At the r2SCAN+rVV10 level, ordered MoS0.5Te1.5 (C2/m, monoclinic) shows a mean atomic volume of 24 A^3/atom.

According to GGA-PBEsol, a (11-20)-oriented ordered AlAs0.6Sb0.4 surface (R3m, rhombohedral) (6.2 Å thick layer) has a surface energy σ of 0.7 J m⁻².

According to HSE, a neutral Sb-on-As antisite defect (next to 1 Ga and 3 In) in In6GaAs2Sb5 (Cm, monoclinic) (calculated in a cell of 42 atoms) has a calculated occupied-unoccupied gap of 0.000 eV.

At the HSE level, a (11-20) film of Hf2ZnN (about 10 Å thick (on the ordered crystal's own axes)) shows a calculated energy gap of 0.0 eV.

According to rev-vdW-DF2, Rh substituting for Pt in zirconium tin platinum sulfide (Zr2SnPtS8) (P-3m1, trigonal) (1 of 4 replaced) has a calculated occupied-unoccupied gap of 0.000 eV.

According to r²SCAN, the (10-10) surface of K-Tl compound KTl (P63/mmc, hexagonal) (13.9 Å thick layer) has a surface energy σ of 0.4 J m⁻².

At the r²SCAN level, K2NaSbCl6 (R3, rhombohedral) shows a cell parameter a of 7.467 Å and a length of lattice vector c of 18.32 Å.

According to GGA-PBEsol, a neutral Ru-on-Pt antisite defect in hafnium ruthenium platinum silicide (HfRuPtSi2) (I-4m2, tetragonal) (calculated in a cell of 45 atoms) has a DOS near E_F (about ±0.4 eV) of 0.380 states/eV per atom.

According to PBEsol+SOC, an isolated sheet of manganese platinum oxide (MnPt3O8) (R-3m, rhombohedral) (layer number N = 1) (remark: not the ground state) has a net magnetization of 0.2 μB per atom.

According to GGA-PBEsol, Sc substituting for Nb (site 3 of 7) in Ti-Nb compound Ti3Nb13 (Amm2, orthorhombic) (1 of 26 replaced) has a DOS near E_F (about ±0.4 eV) of 1.459 states/eV per atom.

At the GGA-PBEsol level, Ga6PSb2As3 (P1, triclinic) shows a mean atomic volume of 24 A^3/atom.

At the r2SCAN+rVV10 level, a neutral O vacancy (next to 2 Cu and 1 Ru) in RuCuO4 (Pnc2) (24-atom cell, from the pure elements) shows a formation energy of 1.7 eV.

According to r²SCAN, the (110) surface of V-Rh compound V3Rh7 (C2/m, monoclinic) (14.5 Å thick layer) has a DOS near E_F (about ±0.2 eV) of 0.886 states/eV per atom.

At the r²SCAN level, ordered Ba0.75Sr0.25O (Cmmm, orthorhombic) shows a mean atomic volume of 20 A^3/atom.

At the GGA-PBEsol level, a neutral Sc-on-Br antisite defect in francium scandium thallium bromide (Fr2ScTlBr6) (Fm-3m, cubic) (30-atom supercell, referenced to the pure elements) shows a formation energy of 5.8 eV.

According to HISS, the (110) surface of CdHgTe2 (I-42d) (9.2 Å film) has a CBM depth below vacuum of 3.8 eV.

At the HISS level, the Hf-Ir compound Hf5Ir3 (P63/mcm, hexagonal) shows a DOS near E_F (about ±0.4 eV) of 0.650 states/eV per atom.

At the HSE level, the (100) surface of Au-Cu compound AuCu5 (Cmmm, orthorhombic) (9.2 Å thick layer) (remark: doubtful: the k-mesh, or the interpolation on it, may be too coarse) shows a DOS near E_F (about ±0.2 eV) of 0.313 states/eV per atom.

According to r²SCAN, Pd substituting for Ni (site 1 of 3) in Ni-Fe compound Ni3Fe (P4/nmm, tetragonal) (x_Pd = 4.17%) has a cell parameter a of 2.481 Å, a length of lattice vector c of 14.32 Å, an avg. dopant–NN distance (12 neighbors) of 2.512 Å and a lattice volume change on a per-atom basis of 1.629 %.

At the HSE level, the (100) surface of W-Rh-Pt-Ni compound WRhPtNi (I-4m2, tetragonal) (9.5 Å thick layer) (remark: doubtful: it includes the strain energy of another functional's geometry) shows a surface energy σ of 3.0 J m⁻².

At the WC level, the (11-20) surface of Ru-Pt compound RuPt (P-6m2, hexagonal) (4.1 Å thick layer) shows a DOS near E_F (about ±0.2 eV) of 1.857 states/eV per atom.

At the GGA-PBEsol level, CsLiTeBr6 (P312, trigonal) shows a Voigt–Reuss–Hill shear modulus of 4.51 GPa, a VRH-averaged elastic modulus E of 11.94 GPa, an elastic stiffness coefficient c11 of 19.33 GPa, an elastic stiffness coefficient c12 of 8.45 GPa, an elastic stiffness coefficient c13 of 8.31 GPa and an elastic stiffness coefficient c33 of 14.43 GPa.

According to LDA, the (110) surface of Hf-Ti-Cu compound HfTiCu (P4/nmm, tetragonal) (4.3 Å thick layer) has a DOS near E_F (about ±0.2 eV) of 1.643 states/eV per atom.

At the LDA level, Ge2TeSe (P2/m) shows a calculated energy gap of 0.0 eV.

According to r²SCAN, a (100)-oriented slab of Fe-Pd-Ag compound Fe2Pd8Ag (approximately 13 Å thick, indexed in the ordered unit cell, with Mn on the outermost Fe sites) has an E_vac − E_F of 4.2 eV.

According to HSE, the (11-20) surface of scandium telluride (Sc2Te3) (R-3, rhombohedral) (7.0 Å thick layer) has a CBM depth below vacuum of 4.3 eV.

At the GGA-PBEsol level, Ca6SiGeN6 (R3, rhombohedral) (remark: doubtful) shows a mean electronic dielectric constant ε_∞ of 6.945 and a zero-frequency electronic refractive index (directional average) of 2.635.

According to SOGGA11, Ir substituting for vanadium in gadolinium vanadium oxide (GdVO4) (I41/amd, tetragonal) (1 of 6 replaced) has a total spin moment per cell of 42 μB and a largest on-site spin moment of 6.783 μB.

At the HSE level, Nd2CuZn4Ga3 (P-4m2) shows a net magnetization of 0.6 μB per atom.

At the GGA-PBEsol level, the Hf-Co-Zn compound Hf2Co2Zn (Immm, orthorhombic) (remark: doubtful: it relaxed to a cell whose proportions differ from the given one's by over 8%) shows a DOS near E_F (about ±0.4 eV) of 0.834 states/eV per atom.

At the MACE-MPA-0 (machine-learned potential) level, Ba2Ga3Ge (P6/mmm) shows a mean atomic volume of 28 A^3/atom.

According to r2SCAN-L, Li substituting for Ti in C54 TiSi2 (x_Li = 25%) has a DOS near E_F (about ±0.4 eV) of 0.379 states/eV per atom.